WVSi2 (P-6m2) by PBEsol => formation energy -0.24 eV per atom
L12 Fe3Ge, +0.8% biaxial strain parallel to (001) by PBEsol+DMFT => calculated band gap 0.00 eV
FeAl (Pm-3m) by r2SCAN (remark: without LO-TO splitting) => highest zone-center phonon frequency 365 cm⁻¹
Zr2HfC2N (P-3m1) by PBEsol => elastic constant C33 483.1 GPa, elastic constant C44 199.8 GPa, Drude plasma energy (mean over directions) 5.305 eV, Drude plasma energy (in the basal plane) 5.660 eV, Drude plasma energy (along c) 4.511 eV, resistivity times mean free path, ρλ (mean over directions) 15.30 10⁻¹⁶ Ω m²
ZrPt8 (I4/mmm) by PBEsol (remark: without LO-TO splitting) => highest zone-center phonon frequency 213 cm⁻¹
chalcopyrite CuBSe2 (I-42d) by PBEsol => formation energy -0.13 eV per atom
Ti3Pt2CoAl3 (P-62m) by HSE06 => density of states within about 0.2 eV of the Fermi level 0.222 states/eV per atom
K2SCl4 (I4/mmm) by PBEsol => lowest optical phonon at the zone centre (negative if imaginary) 50.33 cm⁻¹, mean electronic relative permittivity 3.098, long-wavelength refractive index (mean over directions) 1.760, birefringence (extraordinary less ordinary index) -0.354
SrThCl6 (R-3), +2.25% shear strain between [11-20] and [0001] by r2SCAN => lowest optical phonon at the zone centre (negative if imaginary) 51.08 cm⁻¹, mean electronic relative permittivity 2.764, long-wavelength refractive index (mean over directions) 1.663
ordered Mg0.25Hg0.75Te (P3m1) by PBEsol => formation energy -0.31 eV per atom
Ta2AgAl5 (P4/mmm) by PBEsol (remark: without LO-TO splitting) => highest zone-center phonon frequency 321 cm⁻¹
magnesium boron nitride (P4/mmm), +2% strain applied along the [001] axis by PET-OMAD-S (machine-learned potential) => lowest optical phonon at the zone centre (negative if imaginary) 166.6 cm⁻¹
Mo3S5Se (R3) by rVV10 => mean electron effective mass 1.22 electron masses
zirconium monoarsenide (P6_3/mmc), starting prototype: NiAs by HSE06 (remark: doubtful: it includes the strain energy of another functional's geometry) => energy relative to the P63/mmc structure 75.29 meV/atom
RbTlS (P3m1) by LDA => formation energy -0.77 eV per atom
Cs2SrF4 (I4/mmm), +0.5% biaxial strain parallel to (001) by HSE06 (remark: without LO-TO splitting) => highest zone-center phonon frequency 334 cm⁻¹
PtPd5 (P-6m2) by r2SCAN => resistivity from phonons at 300 K (in the basal plane) 17.89 μΩ cm, resistivity from phonons at 300 K (along c) 27.29 μΩ cm, electrons' mean free path at 300 K 3.720 nm
ordered Cs1.5Rb0.5Te (P-4m2), -0.75% biaxial strain parallel to (001) by PBEsol => energy relative to the unstrained cell 0.381 meV/atom, mean in-plane stress, positive in tension -0.148 GPa
PtAgCu2 (Fm-3m) by TM => volume 13.5 Å³ per atom
LuCuOS (Cmme) by PBEsol => transverse speed of sound in a polycrystal 2.121 km/s, elastic Debye temperature 287.0 K
Ag3NbSeTe3 (R3m) by PET-OMat-S (machine-learned potential) => shear modulus (Hill average) 14.98 GPa, Young's modulus (Hill average) 40.20 GPa, elastic constant C11 54.41 GPa, elastic constant C12 23.27 GPa, elastic constant C13 35.53 GPa, elastic constant C33 118.5 GPa
Au2CdSnSeSTe2 (Cm) by PBEsol => volume 28.4 Å³ per atom
ZnSc2Au (Fm-3m) by PBEsol => density of states within about 0.2 eV of the Fermi level 0.736 states/eV per atom, mean Fermi velocity 3.911 10⁵ m/s, Drude plasma energy (mean over directions) 4.668 eV, resistivity times mean free path, ρλ (mean over directions) 10.86 10⁻¹⁶ Ω m²
LaAlCl6 (Fm-3m) by AM05 => shear modulus (Hill average) 15.95 GPa, Young's modulus (Hill average) 42.22 GPa, elastic constant C11 99.95 GPa, elastic constant C12 9.83 GPa, elastic constant C44 6.54 GPa